Calculated properties

## TiCl2 [P-3m1]
DFT-HSE06 results
largest atomic magnetic moment: 1.53 μB
saturation magnetization: 0.00 T
energy of the lowest non-ferromagnetic order relative to the ferromagnetic state: -38 meV per magnetic atom

## Li2BeTiO4 [Pc]
G₀W₀@r2SCAN results
smallest vertical quasi-particle gap at the G₀W₀ level with an r²SCAN reference: 7.83 eV
r2SCAN-based G0W0 direct–fundamental gap difference: 0.08 eV

## KAlS2 [C2/c, monoclinic]
HSEsol results
formation enthalpy: -1.5 eV per atom

## SrCu2Sb2 [P4/nmm, tetragonal]
r2SCAN+rVV10 results
shear modulus μ: 22 GPa
tensile modulus: 59 GPa

## chalcopyrite silver aluminum sulfide [I-42d, tetragonal]
r2SCAN+rVV10 results
formation enthalpy: -0.9 eV per atom

## SrPdZrSe3 [Cmcm, orthorhombic]
optB86b-vdW results
ρ_calc: 6.43 g/cm^3
energy relative to the most stable decomposition products: 33 meV/atom

## CrAl2 [I4/mmm, tetragonal]
DFT-r2SCAN results
net magnetization: 0.0 μB per atom

## Mg2ZrI6 [P3m1]
r2SCAN+rVV10 results
net magnetization: 0.0 μB per atom